{"compound": "Sc4MnPb", "space_group": "F-43m", "method": "PBE", "volume [Å³ per atom]": 22.6}
{"compound": "As3Sb", "space_group": "#6", "system": "+0.8% uniaxial strain along [001]", "method": "PBEsol+D3(BJ)", "energy relative to the unstrained cell [meV/atom]": 0.773, "uniaxial stress, positive in tension [GPa]": 1.289}